Calculated properties

When IO3 (R-3) is calculated with r²SCAN, the formation energy per atom is 0.01 eV atom⁻¹. We ran PET-MAD, in a cluster expansion on structures that the potential relaxed and DFT didn't on LaZn2Al2 (I4/mmm) (pair: Al Zn) (remark: or higher) and found that its complete disordering temperature (MLIP-based cluster expansion) is 4000 K. We ran r²SCAN on ZrAl3-type Pd3In (I4/mmm) and found that its e-ph-limited resistivity at 300 K, minimised over current direction is 8.32 micro-ohm cm, its ρ_max/ρ_min over crystal directions is 1.12, its r2SCAN electron-phonon resistivity at 77 K in the Ziman approximation is 1.61 micro-ohm cm, its phonon-limited temperature coefficient of resistivity α (r2SCAN, 300 K) is 0.35 % per K, its Drude mean free time of electrons at 300 K from the r2SCAN functional is 53.9 fs and its ħω_p (r²SCAN) is 3.24 eV. We ran HSE on LiRaCl3 (P4/mbm) and found that its formation energy per atom is -2.37 eV atom⁻¹. When triclinic Cl1 F2 Si1 (P-1) is calculated with r2SCAN+rVV10 with independent particles and HSE06's gap, the electronic contribution to the relative permittivity at the independent-particle level is 2.68, the Abbe number (νd) is 8.0, the polarization anisotropy of the absorption onset is 3.28 eV, the maximum theoretical power conversion efficiency (PCE) of a solar absorber layer 500 nm thick is 5.5 % and the absorption coefficient at 589 nm is 0.00 per μm. We ran GGA-PBEsol on cubic Hg1 Ni1 (Pm-3m) (compare: mixture) and found that its electronic band gap from the PBE functional revised for solids (PBEsol) is 0.00 eV. We ran GGA-PBE on hexagonal Mo1 Tc3 Zr2 (P63/mmc) and found that its formation energy per atom is -0.26 eV atom⁻¹. When hexagonal Be3 Li1 Rh6 Si1 (P-6m2) is calculated with r²SCAN, the formation energy per atom is -0.31 eV atom⁻¹. When rhombohedral C1 Hf4 N3 (R-3m) is calculated with GGA-PBEsol, the net spin moment is 0.00 Bohr magnetons per atom. We ran a learned potential, harmonic, on a structure that the potential relaxed and DFT didn't on CsAgZrSe3 (Cmcm) (element: Cs) and found that its lowest zone-center optical phonon frequency (MLIP, imaginary shown as negative) is -75 1/cm, its maximum phonon frequency at Γ from a machine-learned interatomic potential (no NAC) is 227 1/cm, its lowest phonon frequency at cell-doubling wavevectors from a machine-learning potential (negative if imaginary) is -74 1/cm, its most negative phonon frequency (MLIP, 0 if no imaginary modes) is -75 1/cm and its maximum phonon frequency (machine-learning potential) is 243 1/cm. When CsSn(CO3)F (P-6m2) is calculated with r²SCAN, the crystal density is 4.47 g/cm³, the energy above the lowest-energy combination of other phases is 145 meV per atom and the cohesive energy is 4.80 eV atom⁻¹. We ran r²SCAN on orthorhombic Ge3 Li2 Zn1 (Pmn21) and found that its width of the spectral range with hyperbolic behavior is 0.00 eV, its C*ab is 3, its L* value is 78, its CIE a* is -1, its colour coordinate b* is -3 and its lowest plasma energy ħω_p over all polarisations is 1.25 eV. We ran PBEsol with independent particles and PBEsol's gap on tetragonal As2 H1 Na5 (P4mm) (gap: own, wavelength: 589, thickness: 500) and found that its polarization anisotropy of the absorption onset is 0.82 eV, its absorption coefficient at 589 nm is 16.62 per μm, its maximum theoretical power conversion efficiency (PCE) of a solar absorber layer 500 nm thick is 4.8 % and its electronic contribution to the relative permittivity at the independent-particle level is 9.31. We ran r2SCAN+rVV10 on tetragonal O3 Se1 Th2 (P4/nmm) and found that its atomic volume is 16.8 Å^3/atom. When monoclinic Ca5 P2 Sb6 (C2/m) is calculated with r²SCAN, the net spin moment is 0.00 Bohr magnetons per atom. When zinc-blende AlAs is calculated with r2SCAN+rVV10, the net spin moment is 0.00 Bohr magnetons per atom.